Simulation summary

According to RPBE ΔSCF on r²SCAN+rVV10 geometries, a C atom (in C5H5; bonded to H and 2 C, and to Al of the surface) of the adsorbed product of the step CoCp2 → Co(C5H5)* + C5H5* on adsorbate-free Al(111) (adsorbate coverage of 0.91 per nm²) (remark: not checked against measurements; the product may have lower forms) has a XPS chemical shift of C 1s vs. C bonded to 4 H in CH4(g) (adsorbate-free surface work function added) of -2.66 eV.
According to DFT-r2SCAN, an O atom (bonded to 2 In and 1 Zn at 1.93 to 2.08 Å) in amorphous mixed oxide of indium, gallium and zinc in the atomic proportions 3:1:1 (quenched structure 7, no defects) (remark: such values missed their lab check; a learned potential made the glass) has a ¹⁷O quadrupole coupling constant (C_Q) of 4.69 MHz and an EFG tensor asymmetry of 0.86.
According to harmonic transition-state theory on optB88-vdW//rev-vdW-DF2, the reaction Cu(P(CH3)3)(acac)* → Cu(CH3C(O)CHC(CH2)O)(P(CH3)3)* + H* on Al-terminated θ-CuAl2(001) precovered with 5.5 C2H5 per nm² (1.83 nm² cell, acac: acetylacetonate) (remark: the same calculation in rev-vdW-DF2 missed its lab check on clean surfaces' barriers; the surface itself rearranges; the layer rearranges into a higher form than its reference, and a lower one may exist; may be too fast, as any rise to the separated fragments isn't counted) has a base-10 logarithm of the reaction probability per incident gas molecule at 300 °C, if not blocked by the layer of -13.0.
At the PBE0-D3(BJ) on r²SCAN+rVV10 geometries level, the reaction Si-O + H2 → Si-H + H-O of one molecule with one Si-O bond in amorphous Al2SiO5 network (attack on Si with 4 O ligands, at one bond of length 1.57 Å selected for a low TS, leaving O attached to 1 Si and 1 Al at 147° relative to the bond) (remark: the same calculation in r2SCAN+rVV10 missed its lab check on reaction energies; a learned potential made the glass; the search is unsure in glasses with a metal; the attacked bond doesn't fully break) shows a net reaction energy E_rxn (reference: molecule in vacuum and empty glass matrix, negative values favorable) of 0.79 eV.
At the r²SCAN+rVV10 level, (001)-oriented polar orthorhombic Hf0.5Zr0.5O2 (space group Pca2_1) between short-circuited (110)-oriented molybdenum electrodes (8 cation planes thick, ordered alloy, bcc Mo strained to fit the film, single domain, polarization counted from cubic fluorite, with Sn in place of all the outermost cations at its top interface) (remark: not checked against measurements; an interface reacted; such voltages were far off in lab checks, mostly with the wrong sign) shows a (φ_n^top − φ_n^bottom)/e at zero displacement field of 0.53 V.
According to DFT-r2SCAN, a Ga atom (with a share of the trapped electrons; neighbours O at 1.83, 1.91 and 1.91 Å; nearest metal Ga at 2.52 Å; 1.5 Å from the defect) at an O vacancy with one H 2.8 Å away (charge -1; as H on metal; the missing O was bonded to 3 Ga; the metals nearest to the vacant site are Ga at 1.5 Å, Ga at 1.6 Å, Ga at 2.5 Å, Zn at 3.3 Å and Zn at 3.7 Å) in amorphous Ga-Zn oxide (Ga:Zn = 1:2) (remark: a learned potential made the glass; metals trap two of the electrons, and in HSE06 such forms are almost never as stable as charge +1) has a number of s electrons gained within the atom's sphere on introducing the defect of 0.07.
At the DFT-r2SCAN level, an H atom (neighbours Ga at 1.55 Å (which has 3 O), In at 2.29 Å (5 O); nearest O at 2.60 and 2.63 Å) at interstitial H (charge -1; as H on metal; nearest metals Ga at 1.5 Å, In at 2.3 Å, Ga at 3.2 Å, In at 3.3 Å and Ga at 3.3 Å) in a-In-Ga-O (cation ratio In:Ga = 1:1) (remark: such values missed their lab check, which had only other elements; a learned potential made the glass; usually not the lowest form at this charge) shows a ²H quadrupole coupling constant C_Q of 0.079 MHz and an EFG tensor asymmetry of 0.10.
At the DFT-r2SCAN level, the •As(Ga2As) dangling bond near the Al2O3/GaAs(001) interface with As termination (1.6 Å into the GaAs from interface 2, the lower As-terminated (001) face of GaAs against Al2O3, total charge 0, reaction: As• + NH3 → As-NH2 + H) (remark: one path at one site in one model; the released atom ends up bonded, not free; an end point may not be fully relaxed; the bonds that change differ from those named; the path dips below its start; the reactants have a lower arrangement; not checked against measurements) shows a total-energy change from initial to final state of -0.59 eV.
At the LAK on r²SCAN geometries level, an O atom (bonded to 3 In and 1 Zn; 2.84 Å from the defect) at an O vacancy holding one H (charge +1; as H on metal; the missing O was bonded to 2 In and 1 Zn; nearest metals Zn at 1.8 Å, In at 2.1 Å, In at 2.6 Å, In at 3.7 Å and Zn at 3.8 Å) in a-In-Zn-O (cation ratio In:Zn = 2:1) (remark: such values missed their lab check; a learned potential made the glass; includes a lasting rearrangement of the glass) shows a ¹⁷O quadrupole coupling constant (C_Q) of 1.58 MHz.
According to DFT-HSE06, a pair made of carbon at the oxygen position and nitrogen at the oxygen position in HfO2 (Pca21, #29) (charge 0, spin 1/2, on the O site with 4 Hf at a mean 2.18 Å and the O site with 4 Hf at a mean 2.18 Å, about C1 symmetry, nucleus: O with 3 Hf at 2.04 to 2.15 Å, 2.73 Å from the atom with the most spin) (remark: the electron may be partly the host's own) has an oxygen-17 hyperfine interaction tensor eigenvalue closest to zero of -3.86 MHz, a principal component of A(¹⁷O) with the second-largest magnitude of -3.91 MHz, a principal component of A(¹⁷O) with the largest absolute value of -17.2 MHz and a core-polarization contribution to the ¹⁷O isotropic hyperfine coupling constant of 3.31 MHz.
At the rev-vdW-DF2 with HSE06 band edges level, interstitial molybdenum in ordered GeSe0.25S0.75 (P-1, #2) (ordered compound, μ_i set to the pure elements) (remark: a lower state may be missing; not checked against measurements) shows an energy of defect formation with the Fermi level at the gap centre of 2.43 eV and a preferred defect charge q with the electron chemical potential at mid-gap of 0.00 e.
At the RPBE on rescaled rev-vdW-DF2 geometries level, Ru(0001) with one Ru atom 4.2 Å below the surface replaced by Nb (remark: the same calculation in rev-vdW-DF2 missed its lab check on pure metals) shows a ΔE_sub (Nb from Nb(s), Ru to Ru(s)) of -0.49 eV.
According to DFT-HSE06, Ca on Y's site next to Zr on Y's site in cubic Y2O3 (Ia-3) (charge -1, spin 1/2, on the Y site with 6 O at a mean 2.28 Å and the Y site with 6 O at a mean 2.28 Å, about C1 symmetry, nucleus: O with 1 Zr at 2.15 Å and 3 Y at 2.25 to 2.32 Å, 2.15 Å from the atom with the most spin) has an atomic p spin population ρ_p (PAW sphere) of 0.014 electrons.
At the HISS level, a pair made of magnesium at the aluminum position and interstitial hydrogen in corundum (Al2O3) (μ_tot(q = +1) = 1 μB, μ_tot(q = 0) = 0 μB, q = +1 in a metastable atomic configuration) (remark: one charge is never the lowest (negative U); from an extrapolated curve; such barriers missed their lab check, and real ones can be far lower) shows an E_b (Marcus), hole capture, q = 0 of 0.13 eV.
At the LAK on r²SCAN geometries level, an O atom (bonded to 1 In and 3 Zn; 2.73 Å from the defect) at an O vacancy holding one H (charge -1; as H on metal; the missing O was bonded to 1 Ga and 2 Zn; nearest metals Zn at 1.6 Å, Ga at 1.7 Å, Zn at 2.1 Å, Zn at 3.2 Å and Ga at 3.3 Å) in amorphous mixed oxide of indium, gallium and zinc in the atomic proportions 1:1:2 (remark: such values missed their lab check; a learned potential made the glass; it may ionize in a larger cell; metals trap two of the electrons, and in HSE06 such forms are almost never as stable as charge +1) shows a ¹⁷O quadrupole coupling constant (C_Q) of 3.23 MHz.
According to r²SCAN+rVV10//rev-vdW-DF2, the reaction Al(Me-amd)* → Al* + Me-amd* on Al-terminated NiAl(100) (Me-amd: N,N'-dimethylacetamidinate) (remark: the same calculation in rev-vdW-DF2 missed its lab check) has an E_a from the adsorbed reactant of 0.90 eV.
At the harmonic transition-state theory on RPBE//rev-vdW-DF2 level, the dissociation SiH2I2* → SiHI2* + H* on the mixed Ru/Si-terminated RuSi(110) surface (CsCl structure) precovered with 6.2 CO per nm² (slab cell with a surface area of 0.97 nm²) shows a log10 of the reverse rate constant in s⁻¹ at 300 °C, per site at unit coverages of 5.5 and a base-10 logarithm of the reaction probability per incident gas molecule at 300 °C, if not blocked by the layer of -15.7.
According to ωB97X-D3(BJ), the transition structure for gas-phase silyl-group transfer between MoF5 and SiH2Cl2 to form Mo(SiHCl2)F4 and HF (on the doublet surface) has an excess of spin-up over spin-down electrons on the first reactant's atoms of 1.03.
At the transition-state theory on RPBE with r²SCAN+rVV10's prefactor level, a single Ni adatom at a triangular-microfacet step edge (B step) on the (111) face of Cu (remark: the same calculation in r2SCAN+rVV10 missed its lab check on barriers) shows an interlayer mass-transport rate per path, hopping mechanism, downward, at 25 °C of 350 s⁻¹, an interlayer mass-transport rate per path, hopping mechanism, downward, at 100 °C of 33000 s⁻¹, an interlayer mass-transport rate per path, hopping mechanism, downward, at 250 °C of 5.9e+06 s⁻¹ and an interlayer mass-transport rate per path, hopping mechanism, downward, at 400 °C of 1e+08 s⁻¹.
At the HSE06 on r²SCAN geometries level, an O atom (neighbours Zn at 1.93 Å (which has 4 O), Zn at 1.96 Å (4 O), Ga at 2.00 Å (5 O), Ga at 2.08 Å (5 O); 2.51 Å from the defect) at interstitial H (charge -1; as H on metal; nearest metals Ga at 1.6 Å, Zn at 2.3 Å, Zn at 2.4 Å, Ga at 2.7 Å and Zn at 3.1 Å) in amorphous mixed oxide of indium, gallium and zinc in the atomic proportions 1:3:2 (remark: such values missed their lab check; a learned potential made the glass; usually not the lowest form at this charge) shows a ¹⁷O quadrupole coupling constant (C_Q) of 2.28 MHz and an EFG tensor asymmetry of 0.79.
At the LC-ωPBE-D3(BJ)/SMD//B3LYP-D4 level, the aqueous cleavage of the W-O bond of WO2(OH)-OWO2OH (a cluster model of WO3) by OH⁻ (1 further explicit water, etchant at 1 mol/L, hydrolysis) (remark: this method missed its lab check; includes the metal's uptake of water; the metal may hold too few waters; with so few waters the separated reactants lie too high, so the etchant seems too reactive; forms with a further bridge, which can be much lower, were left out) shows a ΔG_RC relative to isolated reactants (T = 25 °C) of -126.3 kJ mol⁻¹.
At the DFT-r2SCAN level, interstitial hydrogen in ordered Mg0.125Zn0.875Se (F-43m, #216) (ordered alloy) shows a Bader charge on H for defect charge state q = +1 of -0.10 e and a Bader charge on H for defect charge state q = -1 of -0.60 e.
According to LAK on r²SCAN geometries, an O atom (bonded to 3 Ga; to 3 Ga and 1 Zn without the defect; 3.09 Å from the defect) at an O vacancy (charge +2; the missing O was bonded to 2 Ga and 1 Zn; nearest metals Zn at 2.2 Å, Ga at 2.4 Å, Ga at 2.9 Å, Zn at 3.3 Å and Ga at 3.3 Å) in a-Ga-Zn-O (cation ratio Ga:Zn = 5:1) (remark: such values missed their lab check; a learned potential made the glass; includes a lasting rearrangement of the glass) has a ¹⁷O quadrupole coupling constant (C_Q) of 3.97 MHz.
According to DFT-r2SCAN, a pair made of an arsenic-on-boron antisite defect and carbon at the arsenic position in cubic BAs (charge -1, C3v symmetry, local vibrational mode: the 2nd highest of 4, mostly of atoms other than the defect's C, 2-fold degenerate, in a phonon gap) (remark: the cell may be too small; may depend on the cell's size and k-points) has a normalized kinetic energy distribution (KED) weight of the B atom contributing 4th most to the mode out of 4 nearby of 0.05.
According to TASK, interstitial-type H defect near the boundary of non-crystalline HfO2 on non-crystalline SiO2 (0.8 Å from interface 1 in a-HfO2, bonded to 1 O for q = +1 and to 2 Hf for q = -1) (remark: one site in one model; the same calculation in HSE06 missed its lab check) has a +1/-1 trap level above the valence band edge of amorphous HfO2 of 3.21 eV.
According to HSE06 at r²SCAN's lattice, boron at the magnesium position in MgO (Fm-3m, #225) (charge +1, C3v symmetry, local vibrational mode: the 2nd highest of 3, mostly of atoms other than the defect's B) (remark: its lab check passed, but had no case like this) has a wave number within the harmonic approximation of 877 cm⁻¹.
At the RPBE-D3//r²SCAN+rVV10 level, HCOOH adsorbed on Cl-terminated Ge(100)-(2×1) with one Cl per dimer atom (molecular adsorption, coverage 0.78 nm⁻²) (remark: not checked against measurements) shows an adsorption energy E_ads (negative = exothermic) of -0.31 eV.
At the BEEF-vdW on rev-vdW-DF2 geometries level, an ordered monolayer of the phosphonic acid C6H7O3P (R-PO(OH)2 → RPO3* + H2, R = phenyl) on bare Ir(111) (4.49 molecules per nm², 2 per cell) (remark: not checked against measurements) shows a work function of the unfunctionalized surface of 5.72 eV.
According to PBEsol ΔSCF on r²SCAN geometries, an O atom (bonded to 2 Al at 1.77 to 1.87 Å and 1 W at 2.53 Å; bonded to the added W; 4.6 Å into the amorphous Al2O3 from the electrode's outer plane) at W on Al's site (2.4 Å into the amorphous Al2O3 from the electrode's outer plane) in a stack of W(110)/a-Al2O3/W(110) (+6.2 O/nm²) (remark: atoms' shifts narrowly missed their lab check; one small model of the interface; the stack has a lower, rebuilt form; includes a wider rearrangement of the stack) has a ΔE_B(O 1s) relative to the same atom in the defect-free system of -2.00 eV, an O 1s core-level shift in the initial-state approximation, with respect to the same atom in the absence of the defect of -1.59 eV and a core-hole screening contribution to the O 1s shift with respect to the same atom in the absence of the defect of -0.41 eV.
According to LAK on r²SCAN geometries, an O atom (bonded to 1 Ga and 2 Zn; 2.83 Å from the defect) at interstitial H (charge +1; as a hydroxyl; nearest metals Zn at 2.4 Å, In at 2.5 Å, Zn at 2.7 Å, In at 2.8 Å and Ga at 2.8 Å) in amorphous mixed oxide of indium, gallium and zinc in the atomic proportions 3:1:2 (remark: such values missed their lab check; a learned potential made the glass) has a ¹⁷O quadrupole coupling constant (C_Q) of 4.23 MHz.
According to r²SCAN on HSE06 geometries, substitutional palladium in cubic diamond (C) (charge 0, spin 1, about C3v symmetry, nucleus: Pd with 7 C at 1.85 to 2.50 Å, part of the defect and with the most spin) (remark: transition-metal guests' couplings missed their lab check; the orbital term is left out, and may be large) has a dipolar ¹⁰⁵Pd hyperfine coupling constant T (A∥ = A_iso + 2T) of 28.0 MHz.
According to optB86b-vdW on r²SCAN geometries, rhenium at the nickel position in Ni3Si (Pm-3m, #221) (remark: not checked against measurements) has a defect formation energy of dissolved Re, chemical potentials fixed by bulk Re and bulk Ni of 1.62 eV.